Within harmonic transition-state theory on RPBE//rev-vdW-DF2, the reaction AlH2(N(CH3)3)* → AlH(N(CH3)3)* + H* on Al/Ru-terminated RuAl(110) is found to have a log10 k_fwd (s⁻¹) at 200 °C of 13.0, a log10 k_fwd (s⁻¹) at 300 °C of 13.1, a log10 k_fwd (s⁻¹) at 400 °C of 13.1 and a common logarithm of the rate constant of the back reaction in s⁻¹ per site, at 300 °C and unit coverages of 12.4.
Within harmonic transition-state theory on r²SCAN+rVV10//rev-vdW-DF2, the reaction TiCp2(NH)* → TiCp(NH)* + (Cp)* on N/Ti-terminated TiN(100) (remark: the same calculation in rev-vdW-DF2 missed its lab check on barriers) is found to have a log10 k_fwd (s⁻¹) at 200 °C of 10.7, a log10 k_fwd (s⁻¹) at 300 °C of 11.2, a log10 k_fwd (s⁻¹) at 400 °C of 11.5 and a common logarithm of the rate constant of the back reaction in s⁻¹ per site, at 300 °C and unit coverages of 10.5.
the decomposition of SiBr3I* into SiBr3* and I* over the Mo/Si-terminated (110) facet of MoSi2 in its tetragonal phase was studied in harmonic transition-state theory on RPBE//rev-vdW-DF2 (remark: the barrier may be too low, as DFT didn't follow the whole path), where its log10 k_fwd (s⁻¹) at 200 °C equals 9.2, its log10 k_fwd (s⁻¹) at 300 °C equals 9.8, its log10 k_fwd (s⁻¹) at 400 °C equals 10.1, its common logarithm of the rate constant of the back reaction in s⁻¹ per site, at 300 °C and unit coverages equals 4.2 and its reactive sticking coefficient at 300 °C (log10) equals 0.0.
CH3CH2CH* dissociation to CH3CH2C* + H* on the Ti5Si3(0001) surface exposing both Si and Ti was studied in harmonic transition-state theory on RPBE//rev-vdW-DF2 (remark: the program warned about an electronic state), where its log10 k_fwd (s⁻¹) at 200 °C equals 8.4, its log10 k_fwd (s⁻¹) at 300 °C equals 9.1, its log10 k_fwd (s⁻¹) at 400 °C equals 9.7 and its common logarithm of the rate constant of the back reaction in s⁻¹ per site, at 300 °C and unit coverages equals -0.2.
Within harmonic transition-state theory on rev-vdW-DF2, the reaction Ru(hfac)2(CO)2* → Ru(hfac)2(CO)* + CO* on Ru(0001) precovered with 23.9 B per nm² (1.59 nm² cell, hfac: hexafluoroacetylacetonate) (remark: this method missed its lab check on clean surfaces' barriers; the barrier may be too high, as the path starts above the reactants' lowest state; the search may have missed a lower arrangement of the layer; may be too fast, as any rise to the separated fragments isn't counted) is found to have a log10 k_fwd (s⁻¹) at 200 °C of -3.3, a log10 k_fwd (s⁻¹) at 300 °C of -0.4, a log10 k_fwd (s⁻¹) at 400 °C of 1.6 and a reactive sticking coefficient at 300 °C (log10) of -10.4.
Within harmonic transition-state theory on r²SCAN+rVV10//rev-vdW-DF2, the reaction Rh(EtCp)* → Rh(cyclo[C(CHCH3)CHCHCHCH])* + H* on Rh(100) (remark: the same calculation in rev-vdW-DF2 missed its lab check on barriers) is found to have a log10 k_fwd (s⁻¹) at 200 °C of 5.6, a log10 k_fwd (s⁻¹) at 300 °C of 6.9 and a log10 k_fwd (s⁻¹) at 400 °C of 7.8.
Within harmonic transition-state theory on RPBE//rev-vdW-DF2, the reaction Co(CO)(NO)* → Co(NO)* + CO* on Al/Co-terminated CoAl(110) precovered with 11.0 O per nm² (0.91 nm² cell) (remark: the surface itself rearranges; the program warned about an electronic state) is found to have a log10 k_fwd (s⁻¹) at 200 °C of 10.0, a log10 k_fwd (s⁻¹) at 300 °C of 10.6 and a log10 k_fwd (s⁻¹) at 400 °C of 11.1.
Within harmonic transition-state theory on rev-vdW-DF2, the dissociation of adsorbed BHI2 into adsorbed BHI and I on Mo(111) (remark: this method missed its lab check on barriers; the saddle is mainly another motion than the bond's breaking; a reactant or product has no intact minimum; further bonds break past the saddle) is found to have a log10 k_fwd (s⁻¹) at 200 °C of 12.2, a log10 k_fwd (s⁻¹) at 300 °C of 12.2, a log10 k_fwd (s⁻¹) at 400 °C of 12.2 and a reactive sticking coefficient at 300 °C (log10) of 0.0.
the reaction Ir(hfac)(CO)2* → Ir(CF3C(O)CC(CF3)O)(CO)2* + H* on Ir(211) precovered with 2.2 Si per nm² (1.82 nm² cell, hfac: hexafluoroacetylacetonate) was studied in harmonic transition-state theory on RPBE//rev-vdW-DF2 (remark: may be too fast, as any rise to the separated fragments isn't counted), where its log10 k_fwd (s⁻¹) at 200 °C equals 3.9, its log10 k_fwd (s⁻¹) at 300 °C equals 5.7, its log10 k_fwd (s⁻¹) at 400 °C equals 6.9 and its reactive sticking coefficient at 300 °C (log10) equals -6.9.
Within harmonic transition-state theory on rev-vdW-DF2, the reaction cyclo[C(CHC)CCHCHCH]* → cyclo[CCCHCHCH]* + CHC* on Al-terminated Ni2Al3(10-11) (remark: this method missed its lab check on barriers) is found to have a log10 k_fwd (s⁻¹) at 200 °C of -3.8, a log10 k_fwd (s⁻¹) at 300 °C of -0.9, a log10 k_fwd (s⁻¹) at 400 °C of 1.2 and a common logarithm of the rate constant of the back reaction in s⁻¹ per site, at 300 °C and unit coverages of -0.3.
Within harmonic transition-state theory on rev-vdW-DF2, the reaction SiCl* → Cl* + Si* on Ni-terminated δ-Ni2Si(100) (axes b < a < c) precovered with 15.3 Si per nm² (in-plane cell area 1.05 nm²) (remark: this method missed its lab check on clean surfaces' barriers; the surface itself rearranges; the barrier may be too high, as the path starts above the reactants' lowest state) is found to have a log10 k_fwd (s⁻¹) at 200 °C of 4.5, a log10 k_fwd (s⁻¹) at 300 °C of 6.0 and a log10 k_fwd (s⁻¹) at 400 °C of 7.1.
the reaction SiClI* → SiI* + Cl* on Ni/Si-terminated NiSi(010) (axes b < a < c) was studied in harmonic transition-state theory on optB88-vdW//rev-vdW-DF2 (remark: the same calculation in rev-vdW-DF2 missed its lab check on barriers), where its log10 k_fwd (s⁻¹) at 200 °C equals 6.1, its log10 k_fwd (s⁻¹) at 300 °C equals 7.2, its log10 k_fwd (s⁻¹) at 400 °C equals 8.0 and its common logarithm of the rate constant of the back reaction in s⁻¹ per site, at 300 °C and unit coverages equals 5.8.
the reaction Ti(C6H6)2* → Ti(cyclo[CCHCHCHCHCH])(C6H6)* + H* on Si-terminated C54-TiSi2(111) precovered with 3.9 N(CH3)2 per nm² (in-plane cell area 1.82 nm²) was studied in harmonic transition-state theory on rev-vdW-DF2 (remark: this method missed its lab check on clean surfaces' barriers; the surface itself rearranges; the layer rearranges into a higher form than its reference, and a lower one may exist; the search may have missed a lower arrangement of the layer; may be too fast, as any rise to the separated fragments isn't counted), where its log10 k_fwd (s⁻¹) at 200 °C equals -7.5, its log10 k_fwd (s⁻¹) at 300 °C equals -4.3, its log10 k_fwd (s⁻¹) at 400 °C equals -2.0 and its log10 of the probability of reaction per impinging gas molecule at 300 °C, provided the layer does not block it equals -16.7.
the reaction SiCl* → Cl* + Si* on Si-terminated NbSi2(10-12) precovered with 3.9 N per nm² (1.53 nm² cell) was studied in harmonic transition-state theory on rev-vdW-DF2 (remark: this method missed its lab check on clean surfaces' barriers; the surface itself rearranges; the layer has a lower arrangement that the search missed; the search may have missed a lower arrangement of the layer), where its log10 k_fwd (s⁻¹) at 200 °C equals 8.2, its log10 k_fwd (s⁻¹) at 300 °C equals 8.9 and its log10 k_fwd (s⁻¹) at 400 °C equals 9.4.
Within harmonic transition-state theory on RPBE//rev-vdW-DF2, the reaction Al(dmap)Cl* → Al(dmap)* + Cl* on Al/Cu-terminated θ-CuAl2(101) (dmap: 1-dimethylamino-2-propoxide) is found to have a log10 k_fwd (s⁻¹) at 200 °C of 6.4, a log10 k_fwd (s⁻¹) at 300 °C of 7.5, a log10 k_fwd (s⁻¹) at 400 °C of 8.3 and a common logarithm of the rate constant of the back reaction in s⁻¹ per site, at 300 °C and unit coverages of 9.3.
Within harmonic transition-state theory on optB88-vdW//rev-vdW-DF2, the elementary step *CH2N → *CH2 + *N over Sc/Si-terminated ScSi(010) (lattice parameters ordered c < a < b) (remark: the same calculation in rev-vdW-DF2 missed its lab check on barriers) is found to have a log10 k_fwd (s⁻¹) at 200 °C of 0.7, a log10 k_fwd (s⁻¹) at 300 °C of 2.8, a log10 k_fwd (s⁻¹) at 400 °C of 4.3 and a common logarithm of the rate constant of the back reaction in s⁻¹ per site, at 300 °C and unit coverages of 3.7.
the reaction Al(CH3)2Cl* → Al(CH3)Cl* + CH3* on Al-terminated Al3Ta(110) precovered with 7.2 Br per nm² (1.4 nm² cell) was studied in harmonic transition-state theory on r²SCAN+rVV10//rev-vdW-DF2 (remark: the same calculation in rev-vdW-DF2 missed its lab check on clean surfaces' barriers; the surface itself rearranges; the layer rearranges into a lower form than its reference; the barrier may be far too high, as the path may not begin at the reactant's lowest pose; counts from the reactant's rearranged layer; the top may be too high, as its layer is in a higher form than the reactant's; may include a further rebuilding of the surface; may be too fast, as any rise to the separated fragments isn't counted), where its log10 k_fwd (s⁻¹) at 200 °C equals -1.7, its log10 k_fwd (s⁻¹) at 300 °C equals 0.7 and its log10 k_fwd (s⁻¹) at 400 °C equals 2.4.
Within harmonic transition-state theory on optB88-vdW//rev-vdW-DF2, SiH2I2* → SiH2I* + I* on the Si-terminated CoSi2(111) surface with 0.7 iPr-DAD/nm² preadsorbed (1.49 nm² cell, iPr-dad: 1,4-diisopropyl-1,4-diazabutadiene) (remark: the same calculation in rev-vdW-DF2 missed its lab check on clean surfaces' barriers; DFT didn't follow the whole path) is found to have a log10 k_fwd (s⁻¹) at 200 °C of 6.3, a log10 k_fwd (s⁻¹) at 300 °C of 7.3, a log10 k_fwd (s⁻¹) at 400 °C of 8.1, a common logarithm of the rate constant of the back reaction in s⁻¹ per site, at 300 °C and unit coverages of -3.9 and a log10 of the probability of reaction per impinging gas molecule at 300 °C, provided the layer does not block it of -2.7.
the CH3CH(CH3)NC(CH2)NCH(CH3)CH3 elimination step Cu(CH3CH(CH3)NC(CH2)NCH(CH3)CH3)* ⟶ Cu* + CH3CH(CH3)NC(CH2)NCH(CH3)CH3* on an η2-CuAl(001) slab with mixed Al/Cu termination (lattice axes b < c < a) was studied in harmonic transition-state theory on optB88-vdW//rev-vdW-DF2 (remark: the same calculation in rev-vdW-DF2 missed its lab check on barriers), where its log10 k_fwd (s⁻¹) at 200 °C equals 3.8, its log10 k_fwd (s⁻¹) at 300 °C equals 5.5, its log10 k_fwd (s⁻¹) at 400 °C equals 6.6 and its common logarithm of the rate constant of the back reaction in s⁻¹ per site, at 300 °C and unit coverages equals 5.5.
Within harmonic transition-state theory on rev-vdW-DF2, the reaction Al(Me-amd)I2* → Al(Me-amd)I* + I* on Al-terminated NiAl(100) (Me-amd: N,N'-dimethylacetamidinate) (remark: this method missed its lab check on barriers; a bond is so stretched that an adsorbate may be little more than its pieces; close to its periodic image, so may depend on the cell's size; no saddle was found on the path) is found to have a log10 k_fwd (s⁻¹) at 200 °C of 11.0, a log10 k_fwd (s⁻¹) at 300 °C of 11.4 and a log10 k_fwd (s⁻¹) at 400 °C of 11.7.
Within harmonic transition-state theory on r²SCAN+rVV10//rev-vdW-DF2, Al(CH3)3* → Al(CH3)2* + CH3* over RhAl(110) terminated by Al and Rh, CH2CHCH2 precoverage 3.0 nm⁻² (in-plane cell area 1.01 nm²) (remark: the same calculation in rev-vdW-DF2 missed its lab check on clean surfaces' barriers; the barrier may be too high, as the path starts above the reactants' lowest state; the saddle has no imaginary mode on a rigid slab; the layer rearranges into a higher form than its reference, and a lower one may exist) is found to have a log10 k_fwd (s⁻¹) at 200 °C of 3.9, a log10 k_fwd (s⁻¹) at 300 °C of 5.6, a log10 k_fwd (s⁻¹) at 400 °C of 6.7, a common logarithm of the rate constant of the back reaction in s⁻¹ per site, at 300 °C and unit coverages of 0.2 and a log10 of the probability of reaction per impinging gas molecule at 300 °C, provided the layer does not block it of -1.8.
the reaction SiH2Cl2* → SiH2Cl* + Cl* on Si-terminated MnP-type RhSi(011) (axes b < a < c) precovered with 4.4 CH2CHCH2 per nm² (in-plane cell area 1.58 nm²) was studied in harmonic transition-state theory on optB88-vdW//rev-vdW-DF2 (remark: the same calculation in rev-vdW-DF2 missed its lab check on clean surfaces' barriers; the barrier may be too high, as the path starts above the reactants' lowest state; the layer rearranges into a higher form than its reference, and a lower one may exist), where its log10 k_fwd (s⁻¹) at 200 °C equals -16.1, its log10 k_fwd (s⁻¹) at 300 °C equals -11.3, its log10 k_fwd (s⁻¹) at 400 °C equals -7.9 and its log10 of the probability of reaction per impinging gas molecule at 300 °C, provided the layer does not block it equals -23.0.
the reaction CoCp2* → Co(cyclo[CCHCHCHCH])(Cp)* + H* on Co/Si-terminated CoSi(100) precovered with 1.9 (Cp) per nm² (in-plane cell area 1.56 nm²) was studied in harmonic transition-state theory on r²SCAN+rVV10//rev-vdW-DF2 (remark: the same calculation in rev-vdW-DF2 missed its lab check on clean surfaces' barriers; the energy of spin polarization is rev-vdW-DF2's; the slab's lower magnetic state isn't used; may be too fast, as any rise to the separated fragments isn't counted), where its log10 k_fwd (s⁻¹) at 200 °C equals 12.2, its log10 k_fwd (s⁻¹) at 300 °C equals 12.3 and its log10 k_fwd (s⁻¹) at 400 °C equals 12.3.
Within harmonic transition-state theory on RPBE//rev-vdW-DF2, the reaction Pt(CH3)2(CO)2* → Pt(CH3)2(CO)* + CO* on Si-terminated PtSi(011) (axes b < a < c) precovered with 15.8 Si per nm² (in-plane cell area 1.58 nm²) (remark: the surface itself rearranges; the search may have missed a lower arrangement of the layer; may be too fast, as any rise to the separated fragments isn't counted) is found to have a log10 k_fwd (s⁻¹) at 200 °C of 7.8, a log10 k_fwd (s⁻¹) at 300 °C of 8.9, a log10 k_fwd (s⁻¹) at 400 °C of 9.7 and a reactive sticking coefficient at 300 °C (log10) of -9.2.
the reaction SiH3N(CH3)2* → SiH2N(CH3)2* + H* on Si-terminated NiSi2(111) precovered with 15.6 Ni per nm² (1.15 nm² cell) was studied in harmonic transition-state theory on r²SCAN+rVV10//rev-vdW-DF2 (remark: the same calculation in rev-vdW-DF2 missed its lab check on clean surfaces' barriers; may be too fast, as any rise to the separated fragments isn't counted), where its log10 k_fwd (s⁻¹) at 200 °C equals 8.5, its log10 k_fwd (s⁻¹) at 300 °C equals 9.3, its log10 k_fwd (s⁻¹) at 400 °C equals 9.9 and its reactive sticking coefficient at 300 °C (log10) equals 0.0.
W(CH3)Cl5(ads) → WCl5(ads) + CH3(ads) on W(110) was studied in harmonic transition-state theory on rev-vdW-DF2 (remark: this method missed its lab check on barriers; the path may rise further; the barrier may be far too high, as the path may not begin at the reactant's lowest pose; only an estimate, as no saddle converged), where its log10 k_fwd (s⁻¹) at 200 °C equals 9.6, its log10 k_fwd (s⁻¹) at 300 °C equals 10.3, its log10 k_fwd (s⁻¹) at 400 °C equals 10.9 and its common logarithm of the rate constant of the back reaction in s⁻¹ per site, at 300 °C and unit coverages equals -18.6.
the reaction Al(N(CH3)2)3* + ZrBr4* → Al(N(CH3)2)3Br* + ZrBr3* on Al-terminated D023-ZrAl3(110) was studied in harmonic transition-state theory on RPBE//rev-vdW-DF2, where its base-10 logarithm of the per-site forward rate constant in s⁻¹ at 200 °C and unit coverages equals 0.5, its base-10 logarithm of the per-site forward rate constant in s⁻¹ at 300 °C and unit coverages equals 2.7, its base-10 logarithm of the per-site forward rate constant in s⁻¹ at 400 °C and unit coverages equals 4.3 and its common logarithm of the rate constant of the back reaction in s⁻¹ per site, at 300 °C and unit coverages equals 11.7.
the reaction SiHCl3* → SiHCl2* + Cl* on Si-terminated tetragonal WSi2(112) precovered with 8.0 Cl per nm² (1.24 nm² cell) was studied in harmonic transition-state theory on r²SCAN+rVV10//rev-vdW-DF2 (remark: the same calculation in rev-vdW-DF2 missed its lab check on clean surfaces' barriers; the surface itself rearranges; the layer rearranges into a lower form than its reference; the layer has a lower arrangement that the search missed; counts from the reactant's rearranged layer; the top may be too high, as its layer is in a higher form than the reactant's; may include a further rebuilding of the surface), where its log10 k_fwd (s⁻¹) at 200 °C equals -30.4, its log10 k_fwd (s⁻¹) at 300 °C equals -23.0 and its log10 k_fwd (s⁻¹) at 400 °C equals -17.8.
Within harmonic transition-state theory on rev-vdW-DF2, the reaction Ta((CH3)3CN)(N(CH3)2)2N* + H* → Ta((CH3)3CN)(N(CH3)2)N* + HN(CH3)2* on N-terminated ε-TaN(10-11) (remark: this method missed its lab check on barriers) is found to have a base-10 logarithm of the per-site forward rate constant in s⁻¹ at 200 °C and unit coverages of -6.7, a base-10 logarithm of the per-site forward rate constant in s⁻¹ at 300 °C and unit coverages of -3.5, a base-10 logarithm of the per-site forward rate constant in s⁻¹ at 400 °C and unit coverages of -1.2 and a common logarithm of the rate constant of the back reaction in s⁻¹ per site, at 300 °C and unit coverages of -2.9.
the ring-opening step cyclo[CCCHCHCHCH]* -> CCHCHCHCHC* on the Pt(111) surface was studied in harmonic transition-state theory on r²SCAN+rVV10//rev-vdW-DF2 (remark: the same calculation in rev-vdW-DF2 missed its lab check on barriers), where its log10 k_fwd (s⁻¹) at 200 °C equals -0.2, its log10 k_fwd (s⁻¹) at 300 °C equals 2.2, its log10 k_fwd (s⁻¹) at 400 °C equals 3.8 and its decadic logarithm of the backward rate coefficient in s⁻¹ at 300 °C equals 0.1.
Within harmonic transition-state theory on r²SCAN+rVV10//rev-vdW-DF2, the reaction Hf(CpH)Cl2* → HfCl2* + CpH* on Hf/N-terminated HfN(100) (remark: the same calculation in rev-vdW-DF2 missed its lab check on barriers; only an estimate, as no saddle converged) is found to have a log10 k_fwd (s⁻¹) at 200 °C of 2.7, a log10 k_fwd (s⁻¹) at 300 °C of 4.4, a log10 k_fwd (s⁻¹) at 400 °C of 5.6 and a common logarithm of the rate constant of the back reaction in s⁻¹ per site, at 300 °C and unit coverages of 7.9.
Within harmonic transition-state theory on r²SCAN+rVV10//rev-vdW-DF2, the reaction SiF2CH3* → SiFCH3* + F* on Si-terminated HfSi(210) (axes b < c < a) (remark: the same calculation in rev-vdW-DF2 missed its lab check on barriers) is found to have a log10 k_fwd (s⁻¹) at 200 °C of 9.8, a log10 k_fwd (s⁻¹) at 300 °C of 10.4, a log10 k_fwd (s⁻¹) at 400 °C of 10.8 and a common logarithm of the rate constant of the back reaction in s⁻¹ per site, at 300 °C and unit coverages of 8.9.